[ωB97M-V//ωB97X-D3(BJ)] gaseous Nb(SiMe3)F4, name: tetrafluoro(trimethylsilyl)niobium: proportion of Nb 4d character in the extra electron's orbital in the optimised anion structure = 76 %, proportion of F 2p character in the extra electron's orbital in the optimised anion structure = 16 %, excess-electron orbital weight outside the occupied free-atom shells (relaxed anion) = 7 %, root-mean-square (RMS) radius of the orbital occupied by the extra electron in the geometry-optimized anion = 1.4 angstrom